bare Pt(111), surface Pt atom (bonded to 9 Pt, and to 2 C of the adsorbate; 0.2 Å above the adsorbate-free surface's top heavy atom) beside intact adsorbed hexafluoroacetylacetone (enol), coverage 0.94 per nm² by PBEsol ΔSCF on r²SCAN+rVV10 geometries (remark: its lab check passed, but had no case like this) -> Pt 4f7/2 binding energy (referenced to the Fermi level, calibrated to one measured line) 71.52 eV, Pt 4f7/2 relative binding energy (substrate line set to zero) 0.46 eV